Calculated properties

Formula, Case, Functional, Remark, Result
the gas-phase protolysis Si(OCH3)(OH)3 + H2O → Si(OH)4 + CH3OH, -, transition-state theory with Eckart tunneling on ωB97M-V//ωB97X-D3(BJ), this method missed its lab check on rates, "log10 of the rate constant in cm³ molecule⁻¹ s⁻¹ (100 °C, high-pressure limit) -25.5; log10 of the rate constant in cm³ molecule⁻¹ s⁻¹ (200 °C, high-pressure limit) -23.3; log10 of the rate constant in cm³ molecule⁻¹ s⁻¹ (300 °C, high-pressure limit) -21.8; log10 of the rate constant in cm³ molecule⁻¹ s⁻¹ (400 °C, high-pressure limit) -20.7"
homogeneous gas reaction in which MoI₄ oxidatively adds N₂H₄ to afford Mo(NH₂)₂I₄, -, transition-state theory with Eckart tunneling on PBE0-D3(BJ)//ωB97X-D3(BJ), "the same calculation in ωB97M-V missed its lab check on rates; a lower saddle may exist; needs a change of spin, so may be far slower; may be far slower at low pressure; a path in another spin may be far faster", "log10 of the rate constant in cm³ molecule⁻¹ s⁻¹ (100 °C, triplet path, high-pressure limit) -22.7; log10 of the rate constant in cm³ molecule⁻¹ s⁻¹ (200 °C, triplet path, high-pressure limit) -20.9; log10 of the rate constant in cm³ molecule⁻¹ s⁻¹ (300 °C, triplet path, high-pressure limit) -19.7; log10 of the rate constant in cm³ molecule⁻¹ s⁻¹ (400 °C, triplet path, high-pressure limit) -18.7"
the gas-phase ligand exchange SnH2(CH3)2 + AlH3 → SnH3(CH3) + AlH2(CH3), -, transition-state theory with Eckart tunneling on PW6B95-D3(BJ)//ωB97X-D3(BJ), not checked against measurements, "log10 of the rate constant in cm³ molecule⁻¹ s⁻¹ (100 °C, high-pressure limit) -17.7; log10 of the rate constant in cm³ molecule⁻¹ s⁻¹ (200 °C, high-pressure limit) -16.8; log10 of the rate constant in cm³ molecule⁻¹ s⁻¹ (300 °C, high-pressure limit) -16.3; log10 of the rate constant in cm³ molecule⁻¹ s⁻¹ (400 °C, high-pressure limit) -15.8"
insertion SiH(CH₃)₃(g) + GeH₂(g) → CH₃GeH₂SiH(CH₃)CH₃(g), -, transition-state theory with Eckart tunneling on ωB97M-V//ωB97X-D3(BJ), this method missed its lab check on rates; may be far slower at low pressure, "log10 of the rate constant in cm³ molecule⁻¹ s⁻¹ (100 °C, high-pressure limit) -24.9; log10 of the rate constant in cm³ molecule⁻¹ s⁻¹ (200 °C, high-pressure limit) -22.6; log10 of the rate constant in cm³ molecule⁻¹ s⁻¹ (300 °C, high-pressure limit) -21.0; log10 of the rate constant in cm³ molecule⁻¹ s⁻¹ (400 °C, high-pressure limit) -19.9"
gas-phase ligand exchange Rh(C2H4)2(acac) + GeH4 → RhH(C2H4)2 + GeH3OC(CH3)(CHC(CH3)(O)), acac: acetylacetonate, transition-state theory with Eckart tunneling on PW6B95-D3(BJ)//ωB97X-D3(BJ), not checked against measurements; a far lower saddle may exist, "log10 of the rate constant in cm³ molecule⁻¹ s⁻¹ (100 °C, high-pressure limit) -32.4; log10 of the rate constant in cm³ molecule⁻¹ s⁻¹ (200 °C, high-pressure limit) -28.3; log10 of the rate constant in cm³ molecule⁻¹ s⁻¹ (300 °C, high-pressure limit) -25.7; log10 of the rate constant in cm³ molecule⁻¹ s⁻¹ (400 °C, high-pressure limit) -23.8"
reaction of RuHF₄ with H₂ to form RuH₂F₃ and HF in the gas phase, -, transition-state theory with Eckart tunneling on PBE0-D3(BJ)//ωB97X-D3(BJ), "the same calculation in ωB97M-V missed its lab check on rates; a lower saddle may exist; one step's saddle wasn't found in DFT; needs a change of spin, so may be far slower", "log10 of the rate constant in cm³ molecule⁻¹ s⁻¹ (100 °C, quartet path, high-pressure limit) -28.4; log10 of the rate constant in cm³ molecule⁻¹ s⁻¹ (200 °C, quartet path, high-pressure limit) -25.2; log10 of the rate constant in cm³ molecule⁻¹ s⁻¹ (300 °C, quartet path, high-pressure limit) -22.9; log10 of the rate constant in cm³ molecule⁻¹ s⁻¹ (400 °C, quartet path, high-pressure limit) -21.2"
homogeneous gas reaction in which Ta(CH₃)₃Cl₂ and GeH₄ swap ligands to yield TaH(CH₃)₃Cl and GeH₃Cl, -, transition-state theory with Eckart tunneling on PW6B95-D3(BJ)//ωB97X-D3(BJ), not checked against measurements, "log10 of the rate constant in cm³ molecule⁻¹ s⁻¹ (100 °C, high-pressure limit) -31.6; log10 of the rate constant in cm³ molecule⁻¹ s⁻¹ (200 °C, high-pressure limit) -27.8; log10 of the rate constant in cm³ molecule⁻¹ s⁻¹ (300 °C, high-pressure limit) -25.2; log10 of the rate constant in cm³ molecule⁻¹ s⁻¹ (400 °C, high-pressure limit) -23.4"
homogeneous gas reaction in which GeH(CH₃)₃ and Al(CH₃)₃ swap ligands to yield Ge(CH₃)₄ and AlH(CH₃)₂, -, transition-state theory with Eckart tunneling on r²SCAN-D4//ωB97X-D3(BJ), not checked against measurements, "log10 of the rate constant in cm³ molecule⁻¹ s⁻¹ (100 °C, high-pressure limit) -27.8; log10 of the rate constant in cm³ molecule⁻¹ s⁻¹ (200 °C, high-pressure limit) -25.1; log10 of the rate constant in cm³ molecule⁻¹ s⁻¹ (300 °C, high-pressure limit) -23.3; log10 of the rate constant in cm³ molecule⁻¹ s⁻¹ (400 °C, high-pressure limit) -22.0"
the gas-phase addition MoO2Cl2 + SiH3N(CH3)2 → MoO(N(CH3)2)(SiH3O)Cl2, -, transition-state theory with Eckart tunneling on CCSD(T)//ωB97X-D3(BJ), "not checked against measurements; may be far slower at low pressure; its basis overbinds saddles with such heavy atoms, so the barrier is probably too low", "log10 of the rate constant in cm³ molecule⁻¹ s⁻¹ (100 °C, high-pressure limit) -18.8; log10 of the rate constant in cm³ molecule⁻¹ s⁻¹ (200 °C, high-pressure limit) -18.3; log10 of the rate constant in cm³ molecule⁻¹ s⁻¹ (300 °C, high-pressure limit) -18.0; log10 of the rate constant in cm³ molecule⁻¹ s⁻¹ (400 °C, high-pressure limit) -17.7"
gas-phase ligand exchange MoO2(acac)2 + SiH(CH3)3 → MoH(O)2(acac) + Si(CH3)3(OC(CH3)(CHC(CH3)(O))), acac: acetylacetonate, transition-state theory with Eckart tunneling on r²SCAN-D4//ωB97X-D3(BJ), "not checked against measurements; part of the path wasn't followed, so the barrier may be higher", "log10 of the rate constant in cm³ molecule⁻¹ s⁻¹ (100 °C, high-pressure limit) -34.4; log10 of the rate constant in cm³ molecule⁻¹ s⁻¹ (200 °C, high-pressure limit) -30.5; log10 of the rate constant in cm³ molecule⁻¹ s⁻¹ (300 °C, high-pressure limit) -27.9; log10 of the rate constant in cm³ molecule⁻¹ s⁻¹ (400 °C, high-pressure limit) -26.0"
homogeneous gas reaction in which RuF₅ and SiH(CH₃)₃ swap ligands to yield RuHF₄ and SiF(CH₃)₃, -, transition-state theory with Eckart tunneling on r²SCAN-D4//ωB97X-D3(BJ), "not checked against measurements; in ωB97M-V at 300 °C it's limited by collisions, so only an upper bound; overstated, as the saddle lies below the reactants", "log10 of the rate constant in cm³ molecule⁻¹ s⁻¹ (100 °C, high-pressure limit) -9.5; log10 of the rate constant in cm³ molecule⁻¹ s⁻¹ (200 °C, high-pressure limit) -9.5; log10 of the rate constant in cm³ molecule⁻¹ s⁻¹ (300 °C, high-pressure limit) -9.4; log10 of the rate constant in cm³ molecule⁻¹ s⁻¹ (400 °C, high-pressure limit) -9.4"
homogeneous gas reaction in which RuCl₄ and GeH₄ swap ligands to yield RuHCl₃ and GeH₃Cl, -, transition-state theory with Eckart tunneling on r²SCAN-D4//ωB97X-D3(BJ), not checked against measurements; a ground state's spin is unsure; spin-contaminated, "log10 of the rate constant in cm³ molecule⁻¹ s⁻¹ (100 °C, high-pressure limit) -19.6; log10 of the rate constant in cm³ molecule⁻¹ s⁻¹ (200 °C, high-pressure limit) -18.2; log10 of the rate constant in cm³ molecule⁻¹ s⁻¹ (300 °C, high-pressure limit) -17.2; log10 of the rate constant in cm³ molecule⁻¹ s⁻¹ (400 °C, high-pressure limit) -16.5"
gas-phase protolysis Pt(CH3)CpI2 + HI → PtCpI3 + CH4, -, transition-state theory with Eckart tunneling on PBE0-D3(BJ)//ωB97X-D3(BJ), the same calculation in ωB97M-V missed its lab check on rates, "log10 of the rate constant in cm³ molecule⁻¹ s⁻¹ (100 °C, high-pressure limit) -31.1; log10 of the rate constant in cm³ molecule⁻¹ s⁻¹ (200 °C, high-pressure limit) -27.4; log10 of the rate constant in cm³ molecule⁻¹ s⁻¹ (300 °C, high-pressure limit) -25.0; log10 of the rate constant in cm³ molecule⁻¹ s⁻¹ (400 °C, high-pressure limit) -23.3"
insertion Ti(CH₃)Cl₃(g) + SiCl₂(g) → Ti(SiCl₂CH₃)Cl₃(g), -, transition-state theory with Eckart tunneling on ωB97M-V//ωB97X-D3(BJ), this method missed its lab check on rates; may be far slower at low pressure, "log10 of the rate constant in cm³ molecule⁻¹ s⁻¹ (100 °C, high-pressure limit) -14.8; log10 of the rate constant in cm³ molecule⁻¹ s⁻¹ (200 °C, high-pressure limit) -14.8; log10 of the rate constant in cm³ molecule⁻¹ s⁻¹ (300 °C, high-pressure limit) -14.7; log10 of the rate constant in cm³ molecule⁻¹ s⁻¹ (400 °C, high-pressure limit) -14.7"
the gas-phase ligand exchange Sn(N(CH3)2)4 + SiH2Cl2 → Sn(N(CH3)2)3Cl + SiH2ClN(CH3)2, -, transition-state theory with Eckart tunneling on ωB97M-V//ωB97X-D3(BJ), "not checked against measurements; part of the path wasn't followed, so the barrier may be higher; a lower saddle may exist; overstated, as the saddle lies below the reactants", "log10 of the rate constant in cm³ molecule⁻¹ s⁻¹ (100 °C, high-pressure limit) -15.5; log10 of the rate constant in cm³ molecule⁻¹ s⁻¹ (200 °C, high-pressure limit) -15.6; log10 of the rate constant in cm³ molecule⁻¹ s⁻¹ (300 °C, high-pressure limit) -15.6; log10 of the rate constant in cm³ molecule⁻¹ s⁻¹ (400 °C, high-pressure limit) -15.5"
reaction of RhF₆ with HCOOH to form Rh(HCOO)F₅ and HF in the gas phase, -, transition-state theory with Eckart tunneling on r²SCAN-D4//ωB97X-D3(BJ), the same calculation in ωB97M-V missed its lab check on rates; another path may be far faster, "log10 of the rate constant in cm³ molecule⁻¹ s⁻¹ (100 °C, high-pressure limit) -34.1; log10 of the rate constant in cm³ molecule⁻¹ s⁻¹ (200 °C, high-pressure limit) -29.6; log10 of the rate constant in cm³ molecule⁻¹ s⁻¹ (300 °C, high-pressure limit) -26.6; log10 of the rate constant in cm³ molecule⁻¹ s⁻¹ (400 °C, high-pressure limit) -24.5"
protonolysis reaction ZrCl₄ + (CH₃)₂NNH₂ → Zr(CH₃N(CH₃)NH)Cl₃ + HCl in the gas phase, -, transition-state theory with Eckart tunneling on PW6B95-D3(BJ)//ωB97X-D3(BJ), the same calculation in ωB97M-V missed its lab check on rates, "log10 of the rate constant in cm³ molecule⁻¹ s⁻¹ (100 °C, high-pressure limit) -16.7; log10 of the rate constant in cm³ molecule⁻¹ s⁻¹ (200 °C, high-pressure limit) -16.3; log10 of the rate constant in cm³ molecule⁻¹ s⁻¹ (300 °C, high-pressure limit) -16.0; log10 of the rate constant in cm³ molecule⁻¹ s⁻¹ (400 °C, high-pressure limit) -15.7"
reaction of CoCl₂ with HCOOH to form Co(HCOO)Cl and HCl in the gas phase, -, transition-state theory with Eckart tunneling on ωB97M-V//ωB97X-D3(BJ), "this method missed its lab check on rates; overstated, as the saddle lies below the reactants", "log10 of the rate constant in cm³ molecule⁻¹ s⁻¹ (100 °C, high-pressure limit) -10.9; log10 of the rate constant in cm³ molecule⁻¹ s⁻¹ (200 °C, high-pressure limit) -11.3; log10 of the rate constant in cm³ molecule⁻¹ s⁻¹ (300 °C, high-pressure limit) -11.6; log10 of the rate constant in cm³ molecule⁻¹ s⁻¹ (400 °C, high-pressure limit) -11.7"
gas-phase ligand exchange Ni(tmeda)Cl2 + SiH2I2 → Ni(tmeda)ClI + SiH2ClI, tmeda: tetramethylethylenediamine, transition-state theory with Eckart tunneling on r²SCAN-D4//ωB97X-D3(BJ), not checked against measurements, "log10 of the rate constant in cm³ molecule⁻¹ s⁻¹ (100 °C, high-pressure limit) -21.2; log10 of the rate constant in cm³ molecule⁻¹ s⁻¹ (200 °C, high-pressure limit) -20.2; log10 of the rate constant in cm³ molecule⁻¹ s⁻¹ (300 °C, high-pressure limit) -19.6; log10 of the rate constant in cm³ molecule⁻¹ s⁻¹ (400 °C, high-pressure limit) -19.1"
reaction of GaF₃ with CH₃SH to form Ga(CH₃S)F₂ and HF in the gas phase, -, transition-state theory with Eckart tunneling on CCSD(T)//ωB97X-D3(BJ), "the same calculation in ωB97M-V missed its lab check on rates; overstated, as the saddle lies below the reactants; its basis overbinds saddles with such heavy atoms, so the barrier is probably too low", "log10 of the rate constant in cm³ molecule⁻¹ s⁻¹ (100 °C, high-pressure limit) -9.6; log10 of the rate constant in cm³ molecule⁻¹ s⁻¹ (200 °C, high-pressure limit) -10.1; log10 of the rate constant in cm³ molecule⁻¹ s⁻¹ (300 °C, high-pressure limit) -10.6; log10 of the rate constant in cm³ molecule⁻¹ s⁻¹ (400 °C, high-pressure limit) -11.0"
homogeneous gas reaction in which In(CH₃)₃ and TiCl₄ swap ligands to yield In(CH₃)₂Cl and Ti(CH₃)Cl₃, -, transition-state theory with Eckart tunneling on PW6B95-D3(BJ)//ωB97X-D3(BJ), "not checked against measurements; part of the path wasn't followed, so the barrier may be higher; overstated, as the saddle lies below the reactants", "log10 of the rate constant in cm³ molecule⁻¹ s⁻¹ (100 °C, high-pressure limit) -15.5; log10 of the rate constant in cm³ molecule⁻¹ s⁻¹ (200 °C, high-pressure limit) -15.4; log10 of the rate constant in cm³ molecule⁻¹ s⁻¹ (300 °C, high-pressure limit) -15.4; log10 of the rate constant in cm³ molecule⁻¹ s⁻¹ (400 °C, high-pressure limit) -15.3"
reaction of In(CH₃O)₂(CH₃) with CH₃OH to form In(CH₃O)₃ and CH₄ in the gas phase, -, transition-state theory with Eckart tunneling on r²SCAN-D4//ωB97X-D3(BJ), the same calculation in ωB97M-V missed its lab check on rates, "log10 of the rate constant in cm³ molecule⁻¹ s⁻¹ (100 °C, high-pressure limit) -21.7; log10 of the rate constant in cm³ molecule⁻¹ s⁻¹ (200 °C, high-pressure limit) -20.3; log10 of the rate constant in cm³ molecule⁻¹ s⁻¹ (300 °C, high-pressure limit) -19.3; log10 of the rate constant in cm³ molecule⁻¹ s⁻¹ (400 °C, high-pressure limit) -18.5"
"gas-phase reaction (MeCp)Rh(1,3-chd) + PH₃ → Rh(PH₂)(1,3-chd) + MeCpH", "MeCpH: 1-methylcyclopentadiene, chd: 1,3-cyclohexadiene", transition-state theory with Eckart tunneling on PBE0-D3(BJ)//ωB97X-D3(BJ), the same calculation in ωB97M-V missed its lab check on rates, "log10 of the rate constant in cm³ molecule⁻¹ s⁻¹ (100 °C, high-pressure limit) -29.8; log10 of the rate constant in cm³ molecule⁻¹ s⁻¹ (200 °C, high-pressure limit) -25.2; log10 of the rate constant in cm³ molecule⁻¹ s⁻¹ (300 °C, high-pressure limit) -22.9; log10 of the rate constant in cm³ molecule⁻¹ s⁻¹ (400 °C, high-pressure limit) -21.5"